With r2SCAN+U, we obtain for CePuO4 (R-3m) a magnetisation μ_0M of 0.58 T.

With r2SCAN+rVV10, we obtain for IrTe5 (#12) a nearest-neighbour Ir–Te distance of 2.66 Å and a shortest Te–Te bond length of 3.03 Å.

With r2SCAN+rVV10, we obtain for Ba2Zn2SnAs4 (#12) a nearest-neighbour Zn–As distance of 2.52 Å, a nearest-neighbour Sn–As distance of 3.04 Å and a nearest-neighbour Ba–As distance of 3.30 Å.

With r2SCAN+rVV10, we obtain for C14H28MnN6O4S2 (#2) an energy above the hull (EAH) of 161 meV atom⁻¹, a cohesive energy of 4.35 eV per atom and a mass per unit volume of 1.49 g/cm3.